Calculated properties

| crystal | system | method | remark | result |
|---|---|---|---|---|
| Zn-on-Hf substitutional defect near the amorphous HfO2/amorphous In3GaZn2O8 heterointerface | a-HfO2 side, 5.4 Å from interface 1, site with 6 O nearest neighbors | HSE | one site in one model | spin-only total magnetic moment of the supercell, charge state -2 0.00 Bohr magnetons; shortest bond length of the Zn atom, to O, charge state -2 1.897 Å; IAO charge of the Zn atom, charge state -2 1.52 e |
| P-substituted Si dangling bond back-bonded to two C and one N near the interface between nitrided SiO2 and 4H-SiC(11-20) | 0.7 Å on the 4H-SiC side of interface 2 | HSE | one site in one model | spin-only total magnetic moment of the supercell, charge state -2 0.00 Bohr magnetons; shortest bond length of the P atom, to N, charge state -2 1.791 Å; IAO charge of the P atom, charge state -2 0.20 e |